{"formula": "Ag7(SeO4)4", "sg": "C2", "xc": "DFT-r2SCAN", "magnetic moment [μB/atom]": 0.04}
{"formula": "triclinic SnTi4O10", "sg": "P-1", "xc": "DFT-r2SCAN", "magnetic moment [μB/atom]": 0.00}
{"formula": "cubic ordered Sn0.125Ge0.5Si0.375", "sg": "P-43m", "xc": "r²SCAN+rVV10", "magnetic moment [μB/atom]": 0.00}
{"formula": "monoclinic Y3SiTe2", "sg": "C2/m", "xc": "DFT-r2SCAN", "magnetic moment [μB/atom]": 0.00}
{"formula": "Mn3Al3O8", "sg": "C2/m", "xc": "DFT-HSE06", "magnetic moment [μB/atom]": 0.00}
{"formula": "orthorhombic AlCuTeS", "sg": "Pmc21", "xc": "DFT-r2SCAN", "magnetic moment [μB/atom]": 0.00}
{"formula": "monoclinic IrRuSb2Te2", "sg": "P21", "xc": "DFT-r2SCAN", "magnetic moment [μB/atom]": 0.00}
{"formula": "Sr2CoUO6", "sg": "P21/c", "xc": "r²SCAN+U", "magnetic moment [μB/atom]": 0.00}
{"formula": "tetragonal LaBa4O5", "sg": "I4", "xc": "DFT-r2SCAN", "magnetic moment [μB/atom]": 0.00}
{"formula": "cubic OsMnHf2", "sg": "Fm-3m", "xc": "DFT-r2SCAN", "magnetic moment [μB/atom]": 0.43}
{"formula": "Fe2O3", "sg": "C2/m", "xc": "r²SCAN+U", "magnetic moment [μB/atom]": 0.50, "experiment": "Fe2O3 (γ, defect spinel, Fd-3m): saturation moment per atom 0.472 μB (4.2 K)"}
{"formula": "NiAs-type MnAs", "xc": "r²SCAN+rVV10", "magnetic moment [μB/atom]": 1.81, "experiment": "saturation moment per atom 1.7 μB (NiAs type, extrapolated to 0 K, magnetization)"}
{"formula": "monoclinic Ti5Hf4Sr6O24", "sg": "Cm", "xc": "DFT-r2SCAN", "magnetic moment [μB/atom]": 0.00}
{"formula": "orthorhombic W2K2O7", "sg": "P21212", "xc": "DFT-r2SCAN", "magnetic moment [μB/atom]": 0.00}
{"formula": "FeBAs", "sg": "Cmcm", "xc": "DFT-r2SCAN", "remark": "the magnetic order is undecided", "magnetic moment [μB/atom]": 0.00}
{"formula": "AuZn7Al7SnP8S8", "sg": "R3m", "xc": "r²SCANh", "magnetic moment [μB/atom]": 0.00}
{"formula": "tetragonal ordered In0.5Al0.5Te", "sg": "I4/mcm", "xc": "DFT-r2SCAN", "magnetic moment [μB/atom]": 0.00}
{"formula": "orthorhombic GaNaGeO4", "sg": "Pna21", "xc": "DFT-r2SCAN", "magnetic moment [μB/atom]": 0.00}
{"formula": "trigonal Au8Hf", "sg": "P-31m", "xc": "revTPSS", "magnetic moment [μB/atom]": 0.00}
{"formula": "monoclinic LuLa2LiSi2O8F2", "sg": "P21", "xc": "DFT-r2SCAN", "magnetic moment [μB/atom]": 0.00}
{"formula": "cubic Ga16Co15U", "sg": "Fm-3m", "xc": "DFT-r2SCAN", "remark": "the magnetic order is undecided", "magnetic moment [μB/atom]": 0.28}
{"formula": "Si2SeS3", "sg": "C2/c", "xc": "DFT-r2SCAN", "magnetic moment [μB/atom]": 0.00}
{"formula": "monoclinic Nb2Na3KSbAsO12", "sg": "C2/m", "xc": "DFT-r2SCAN", "magnetic moment [μB/atom]": 0.00}
{"formula": "tetragonal Pd2BaSi2", "sg": "P4/nmm", "xc": "DFT-r2SCAN", "magnetic moment [μB/atom]": 0.00}